Task: estimate the r²SCAN+U result for TlCrVCl6 [C2/m].
Answer: energy by which FM order is favored over the best competing order -58 meV per magnetic atom

Q: What does DFT-r2SCAN give for LaCuSb [P63/mmc]?
A: The volume is 24.8 Å³ per atom.

Q: What does DFT-r2SCAN give for HfCo<sub>3</sub>B [Pm-3m, cubic] (NSP calculation)?
A: The K<sub>0</sub> is 237 GPa.

Q: What does r²SCAN+rVV10 give for TaNSe [R-3m, rhombohedral]?
A: The enthalpy of formation is -1.17 eV/atom.

Q: What does DFT-HSE06 give for RbTe [P-62m, hexagonal]?
A: The theoretical E<sub>g</sub> (direct) is 1.73 eV.

Q: What does DFT (LDA) give for YFeI [P6<sub>3</sub>/mmc, hexagonal] (compare: elements)?
A: The V<sub>0</sub> (LDA) is 24.30 Å³ per atom, the E<sub>f</sub> (LDA) is -0.719 eV/atom and the maximum atomic moment m<sub>max</sub> within the LDA is 0.89 Bohr magnetons.

Q: What does DFT-PBE give for YZrAu<sub>2</sub> [Fm-3m, cubic]?
A: The rigidity modulus is 19 GPa and the Young's modulus E is 54 GPa.

Q: What does DFT-r2SCAN give for UZrO<sub>4</sub> [P-1, triclinic] (remark: the magnetic order is undecided)?
A: The net spin moment is 0.00 μ_B/atom.